Computed values

Calculations on Ge6SSe4Te in Cm, no. 8 (pressurized to 1.5 GPa) with DFT-HSE06 yield a maximum first-shell bond length around sulfur of 3.132 Å and a relative change in volume ΔV/V0 of -4.039 %.
Calculations on Ba2Ir2Al7Cd in P2/m with PET-MAD-S 1.6 (machine-learned potential) yield a cell volume per atom of 22.1 Å^3/atom.
With GFN1-xTB (tight binding), we obtain for RhCu7 in P-6m2, no. 187 (pressurized to 2.5 GPa) a cell volume per atom of 14.6 Å^3/atom.
Calculations on HfCrRuAl in F-43m, no. 216 ((111) in-plane biaxial strain of +2.4%) with DFT-HSE06 yield a computed band gap Eg of 0.24 eV.